| Formula | Symmetry | System | Theory | Remark | Result |
|---|---|---|---|---|---|
| Ni2Pt3Fe | Cmmm | - | r2SCAN | - | lattice parameter along the a axis 3.853 Å; unit-cell edge length b 11.58 Å; lattice parameter c 7.205 Å |
| TaWGe2Si2 | P4/mmm | - | SevenNet-l3i5 (machine-learned potential) | - | compression modulus 189 GPa |
| Ni5Ti | F-43m | - | LDA | - | near-Fermi-level density of states (DOS, window half-width ≈ 0.4 eV) 1.258 states/eV per atom |
| BeCs2O2 | C2/m | - | LAK | doubtful: it includes the strain energy of another functional's geometry | formation energy from the elements -1.99 eV per atom |
| AlTa4C3 | P63/mmc | Na substitutional on Ta (Na(Ta)) (3-fold site), Na doping level: 3.12% | r2SCAN | - | lattice parameter along the a axis 3.126 Å; lattice parameter c 24.25 Å; average distance from the impurity site to the 3 nearest atoms 2.342 Å; volumetric strain based on volume per atom 0.520 % |
| A15 V3Ge | - | Li substitutional on Ge (Li(Ge)), 1 out of 8 | HSE06 | - | near-Fermi-level density of states (DOS, window half-width ≈ 0.4 eV) 0.886 states/eV per atom |
| TaNi7As2 | I4/mmm | neutral Ta-on-Ni antisite (12-fold site), 50-atom cell, from the pure elements | r2SCAN | - | ΔE_f 1.11 eV |
| Al2Tl4Ca3 | C2/m | - | BEEF-vdW | - | calculated band gap E_g 0.00 eV |
| RuTa2N3 | P-62m | (10-10)-oriented surface, 8.9 Å thick layer | HSE06 | - | near-Fermi-level density of states (DOS, window half-width ≈ 0.2 eV) 0.304 states/eV per atom |
| MnFe7 | Cmmm | (100) surface, 5.6 Å film | PBEsol | - | surface energy 3.06 J/m² |
| Mg3Sc3CuGe2 | P31m | - | r2SCAN | - | lattice parameter along the a axis 6.980 Å; lattice parameter c 4.039 Å |
| IrRu | I41/amd | (1 1 0)-oriented surface, 8.1 Å thick layer | MS-PBEl | doubtful: it includes the strain energy of another functional's geometry | surface energy 3.31 J/m² |